First-principles data

We ran DFT (PBEsol) on TiW (Fd-3m) and found that its lowest optical-branch frequency at the BZ center (negative for an imaginary mode) is 147.1 1/cm. When CaCo3SnGe (P-6m2) (lattice parameters set to CaRh3SnGe values) is calculated with HSE06 hybrid DFT (remark: doubtful), the lowest optical-branch frequency at the BZ center (negative for an imaginary mode) is -318.4 1/cm. We ran r2SCAN meta-GGA on SnSi3 (Imm2) (-0.8% strain applied along the [001] axis) and found that its lowest optical-branch frequency at the BZ center (negative for an imaginary mode) is 50.89 1/cm. When HfSnSe2Te2 (P-3m1) is calculated with rVV10, the lowest optical-branch frequency at the BZ center (negative for an imaginary mode) is 14.34 1/cm.